Calculated properties

We ran rev-vdW-DF2 on SiCl3CH3 adsorbed on Si/Ti-terminated C54-TiSi2(131) (axes a < b < c) (remark: this method missed its lab check) and found that its adsorbate binding energy (negative = attractive) is -0.95 eV and its formation energy relative to CH4(g), SiH4(g), HCl(g) and H2(g) is -3.33 eV.
When SiF4 on the (100) surface of iridium is calculated with optB88-vdW//rev-vdW-DF2 (remark: the same calculation in rev-vdW-DF2 missed its lab check), the adsorbate binding energy (negative = attractive) is -0.29 eV and the ΔE_form with HF, SiH4 and H2 gases as the energy reference is -5.65 eV.
When AlMe2(OiPr) adsorbed on bare θ-TaN(0001), ending in Ta (molecular adsorption, coverage 1.12 nm⁻²) is calculated with vdW-DF2 (remark: the same calculation in r2SCAN+rVV10 missed its lab check; counts from the monomer, though the vapour can be largely dimers; the surface is metastable, as it has a lower form; at best metastable, as a reacted form is lower in r2SCAN+rVV10), the electronic adsorption energy ΔE_ads, exothermic negative is -2.10 eV.
We ran optB88-vdW//rev-vdW-DF2 on Ru(dmbd)(CO)3 adsorbed on Ru(0001) precovered with 7.5 CO per nm² (1.59 nm² cell, dmbd: 2,3-dimethylbutadiene) (remark: the same calculation in rev-vdW-DF2 missed its lab check on clean surfaces) and found that its adsorbate binding energy (negative = attractive) is -3.10 eV.
We ran RPBE//rev-vdW-DF2 on MoO2I2 on CO-precovered Mo(110) (10.7 CO/nm²) (simulation cell of 1.12 nm² in the surface plane) (remark: the same calculation in rev-vdW-DF2 missed its lab check on clean surfaces; the layer rearranges into a higher form than its reference, and a lower one may exist) and found that its adsorbate binding energy (negative = attractive) is 2.09 eV.
When HCOOH on PF3-precovered Rh(111) (3.0 PF3/nm²) (simulation cell of 1.01 nm² in the surface plane) is calculated with rev-vdW-DF2 (remark: this method missed its lab check on clean surfaces), the adsorbate binding energy (negative = attractive) is -0.81 eV.
We ran RPBE-D3//r2SCAN+rVV10 on AsH3* on rutile TiO2(110) fluorinated with 5.2 on-top and 5.2 bridging F per nm² (molecular adsorption, coverage 0.87 nm⁻²) (remark: not checked against measurements; depends on the slab's thickness; the surface is metastable, as it has a lower form) and found that its electronic adsorption energy ΔE_ads, exothermic negative is -0.22 eV.
We ran rev-vdW-DF2//r2SCAN+rVV10 on O3 on Si-H- and NH-terminated β-Si3N4(0001) (6.0 and 6.0 per nm², respectively) (molecular adsorption, coverage 0.67 nm⁻²) (remark: not checked against measurements; the gap nearly closes, so it's sensitive to the cell and method; at best metastable, as a reacted form is lower in r2SCAN+rVV10) and found that its electronic adsorption energy ΔE_ads, exothermic negative is -0.54 eV.
When the H2/monoclinic HfO2(001) adsorption system, bare surface (molecular adsorption, coverage 0.95 nm⁻²) is calculated with ωB97M-V//r2SCAN+rVV10 (remark: the surface is metastable, as it has a lower form), the electronic adsorption energy ΔE_ads, exothermic negative is -0.27 eV.